{"formula": "SiO2 (amorphous, surface OH: 4.1 nm⁻²)", "case": "band of the bend of OH bonded to Si (mixed with the motion of the slab's own bonds; the lower in wavenumber of 2 such; one mode per cell) at the reacting site before the step O-H* + Si2Cl6 → O-Si(SiCl3)Cl2* + HCl (SiCl3 = trichlorosilyl), 1.5 nm² cell", "xc": "r²SCAN+rVV10", "remark": "not checked against measurements; one small patch, and a learned potential made the glass; less sure, as it couples to atoms that were held", "absolute IR intensity A per cell (E-field perpendicular to the surface) [km/mol]": 20}